r2SCAN+rVV10 run on CdBr in I4/mmm finished: volume = 28 Å³ per atom
DFT-r2SCAN run on LaNbO4 in I41/a finished: formation energy = -3.4 eV per atom